{"compound": "Ge dangling bond (backed by three O) with added O near the interface of GeO2 on Ge(001)", "system": "3.6 Å into the amorphous GeO2 from interface 2", "method": "HSE06 hybrid DFT", "remark": "one site in one model; a nearby site is lower; a lower state of another sort isn't counted; the site was built around H, so may be tight; a lower structure may be missing; the passivant also bonds to other atoms; its rebonding leaves an atom further out short of a bond; not checked against measurements", "detachment energy of oxygen as a free atom, with the charge state staying at 0 [eV]": 5.15, "binding energy Eb with respect to a free O atom (EF at Ge mid-gap, Eb > 0 if bound) [eV]": 5.15}
{"compound": "C dangling bond (backed by three C, a C on a Si site of the top layer) with added O near the interface of SiO2 on the polar faces of 4H-SiC (model 4)", "system": "1.1 Å into the 4H-SiC from interface 1, the Si face, (0001), of 4H-SiC against SiO2", "method": "r2SCAN meta-GGA", "remark": "one site in one model; the site was built around H, so may be tight; a lower structure may be missing; the passivant also bonds to other atoms; the defect moves or rebonds away from this site; not checked against measurements", "detachment energy of oxygen as a free atom, with the charge state staying at +1 [eV]": 4.15, "binding energy of O relative to the gas-phase atom (Fermi energy at the valence-band maximum of 4H-SiC, positive if favourable) [eV]": 4.15}
{"compound": "O-containing N vacancy near the interface of a SiO2 layer on Si3N4", "system": "1.1 Å into the amorphous SiO2 from interface 1", "method": "r2SCAN meta-GGA", "remark": "one site in one model; the defect moves or rebonds away from this site; its rebonding leaves an atom further out short of a bond; not checked against measurements", "detachment energy of oxygen as a free atom, with the charge state staying at +1 [eV]": 7.04, "detachment energy of oxygen as a free atom, with the charge state staying at 0 [eV]": 6.63, "detachment energy of oxygen as a free atom, with the charge state staying at -1 [eV]": 6.88, "E_bind of O (isolated-atom reference, positive = stable against loss of the atom), EF at the amorphous Si3N4 VBM [eV]": 7.04, "binding energy of O relative to a free O atom (positive if bound), Fermi level at midgap of amorphous Si3N4 [eV]": 6.63, "binding energy of O relative to a free O atom (positive if bound), Fermi level at the CBM of amorphous Si3N4 [eV]": 6.88}
{"compound": "normal As-As bond with an extra O atom near the Al2O3/In0.5Ga0.5As(001) interface with As termination", "system": "1.2 Å into the In0.5Ga0.5As from interface 1, the upper As-terminated (001) face of In0.5Ga0.5As against Al2O3", "method": "HISS", "remark": "one site in one model; not checked against measurements", "detachment energy of oxygen as a free atom, with the charge state staying at +2 [eV]": 4.99, "detachment energy of oxygen as a free atom, with the charge state staying at +1 [eV]": 5.13, "E_bind(O) (relative to the isolated atom, εF at the VBM of In0.5Ga0.5As, positive if exothermic) [eV]": 5.13}